Computed values

According to HSE06, hydrogen in an interstitial position in GaN (charge 0, spin 1/2, about C3v symmetry, nucleus: Ga with 4 N at 1.95 Å, 3.97 Å from the atom with the most spin, mean of 3 alike) (remark: this charge is never the stable one; rough, as it's sensitive to the k-mesh; the isotropic part lacks core polarization) has a gallium-69 hyperfine parameter along the principal axis of weakest coupling of 4.73 MHz, a gallium-69 hyperfine parameter along the principal axis of second-strongest coupling of 5.19 MHz and a ⁶⁹Ga principal hyperfine coupling constant (largest in magnitude) of 8.10 MHz.